| Formula | Symmetry | Case | Method | Remark | Result |
|---|---|---|---|---|---|
| Pt | Fm-3m | Ni on Pt's site | PBEsol | this method missed its lab check | relaxation volume ΔV_rel -3.8 Å³; biaxial strain coefficient of the formation energy, (111) plane, tensile strain positive 54 meV/%; ∂E_form/∂ε for [100] uniaxial loading with free lateral relaxation, tensile strain positive 12 meV/% |
| Nb | Im-3m, No. 229 | O interstitial defect (O_{i}) | r²SCAN | - | ΔV_rel, 216-site supercell 6.9 Å³; nearest defect atom–Nb distance 2.05 Å; Bader charge of the O defect atom -1.39 e |
| low quartz (SiO2) | - | Te atom occupying an O lattice site (TeO), ground-state configuration in each charge state | r²SCAN | not checked against measurements | relaxation volume (charge state +1, electron reservoir at the VBM) 37.3 Å³; charge-state +1 relaxation volume, Fermi level pinned to the conduction band edge 52.2 Å³ |
| beta-Si3N4 | P6_3/m, No. 176 | Ag atom occupying a Si lattice site (AgSi), ground-state configuration in each charge state | DD-r²SCAN | not checked against measurements | relaxation volume (charge state -2, electron reservoir at the VBM) 14.5 Å³; charge-state -2 relaxation volume, Fermi level pinned to the conduction band edge 10.0 Å³ |
| Si2N2O | Cmc2_1, No. 36 | vacancy on the N sublattice paired with an O-on-N antisite defect (VN–ON), ground-state configuration in each charge state | HSE06 | not checked against measurements | relaxation volume (charge state -2, electron reservoir at the VBM) 7.0 Å³; charge-state -2 relaxation volume, Fermi level pinned to the conduction band edge -11.6 Å³; sensitivity of the defect formation energy to biaxial tensile strain in the (001) plane, charge state -2, electron chemical potential at the VBM -105 meV/%; formation energy strain slope, uniaxial tension ∥ [100], q = -2, EF − E_VBM = 0 -26 meV/% |
| Ni | Fm-3m, No. 225 | He hopping between interstitial positions, FM state, at the energy maximum along the 3D migration path, He 4-fold coordinated to Ni | RPBE | rough, from a coarse k-mesh | relaxation volume ΔV_rel 8.8 Å³ |
| wurtzite GaN | - | vacancy on the N sublattice paired with a Ge atom occupying a Ga lattice site (VN–GeGa), ground-state configuration in each charge state | DD-r²SCAN | not checked against measurements | relaxation volume ΔV_rel of the 0 charge state -1.1 Å³; dE_f/dε for biaxial strain in the (001) plane, tension positive, q = 0 261 meV/%; strain derivative of the defect formation energy under uniaxial tension along [100], charge state 0 88 meV/% |
| m-HfO2 | - | Hg atom occupying a Hf lattice site (HgHf), ground-state configuration in each charge state | DD-r²SCAN | not checked against measurements | relaxation volume (charge state -1, electron reservoir at the VBM) 8.8 Å³; charge-state -1 relaxation volume, Fermi level pinned to the conduction band edge 7.5 Å³ |